Calculated properties

Compound & System & Method & Remark & Result \\
\hline
amorphous SiO2 with 4.1 OH per nm² & reaction O-[C6H12BO2]* + MoO2Cl2 → O-MoOCl2(O[C6H12BO2])* at a full inhibitor layer of pinacolborane (bound by HBpin + H* → BC6H12O2* + H2; 2.8 per nm²), 1.45 nm² cell & r2SCAN+rVV10 & not checked against measurements; an unconfirmed saddle; one patch of a glass that a learned potential made; the reference layer relaxed to a lower form; the slab has a lower form & transition-state energy (relative to the separated reactants) 0.53 eV; activation barrier (from the adsorbed state) 0.99 eV \\
bare W(110) & reaction [CH3S]* + Hf(NMe2)4 → NMe2* + [CH3S]Hf(NMe2)3 (Hf(NMe2)4 = tetrakis(dimethylamido)hafnium) at a full inhibitor layer of methanethiol (bound by MeSH → CH3S* + ½ H2; 8.1 per nm²), 1.48 nm² cell & optB88-vdW//r2SCAN+rVV10 & not checked against measurements; from a constrained structure, not a true saddle & transition-state energy (relative to the separated reactants) 4.29 eV; activation barrier (from the adsorbed state) 5.23 eV \\
amorphous HfO2 with 6.7 OH per nm² & reaction O-H* + Hf(NMe2)4 → O-Hf(NMe2)3* + HNMe2 (Hf(NMe2)4 = tetrakis(dimethylamido)hafnium) at a full inhibitor layer of trimethoxy(phenyl)silane (bound by SiPh(OMe)3 + H* → SiC8H11O2* + CH4O; 2.5 per nm²), less one molecule per cell,, 1.19 nm² cell & ωB97M-V//r2SCAN+rVV10 & not checked against measurements; a higher saddle may lie on the way; a surface atom is drawn up, over an unknown barrier; an unconfirmed saddle; one patch of a glass that a learned potential made; the reference layer relaxed to a lower form & transition-state energy (relative to the separated reactants) -0.09 eV; activation barrier (from the adsorbed state) 1.02 eV; shift of the transition-state energy by the inhibitor (inhibited less uninhibited surface, each at its best site) 2.04 eV \\
amorphous Si3N4 with 4.3 NH2 and 4.3 NH per nm², carrying the product of Mo(PhEt)2 → Mo(PhEt)* + PhEt & reaction Mo(PhEt)* + H2 → MoH(PhEt·H)*, 1.16 nm² supercell & r2SCAN+rVV10 & not checked against measurements; a higher saddle may lie on the way; a lower path may exist; its edge-sharing tetrahedra may be unusually reactive; one patch of a glass that a learned potential made; other bonds change too; the precursor's own reaction is doubtful; the reference surface relaxed to a lower form; the slab has a lower form & transition-state energy (relative to the separated reactants) 1.68 eV; largest barrier from a minimum on the path itself 2.08 eV \\
bare Ru(0001) & reaction AlMe3 → AlMe2* + Me* (AlMe3 = trimethylaluminium) at a full inhibitor layer of bis(dimethylamino)dimethylsilane (bound by SiMe2(NMe2)2 → SiC6H17N2* + ½ H2; 1.9 per nm²), less one molecule per cell,, 1.57 nm² cell & r2SCAN+rVV10 & not checked against measurements; an unconfirmed saddle & transition-state energy (relative to the separated reactants) -2.25 eV \\
hydroxylated α-Al2O3(0001), with 15.3 bridging OH per nm² & reaction O-H* + SiH(NMe2)3 → O-SiH(NMe2)2* + HNMe2 (first ligand exchange), 1.37 nm² cell & rev-vdW-DF2//r2SCAN+rVV10 & r2SCAN+rVV10 missed its lab check on barriers & transition-state energy (relative to the separated reactants) 0.71 eV; reverse barrier (from the adsorbed products) 1.68 eV \\